DFT results

Ti₂Pd₂AlSb (I-42d), H interstitial defect, under the most favorable growth conditions for the defect | r²SCAN with HSE06 band edges | formation energy at the VBM for charge state +1: 0.53 eV | formation energy at the VBM for charge state 0: 1.37 eV | formation energy at the VBM for charge state -1: 2.23 eV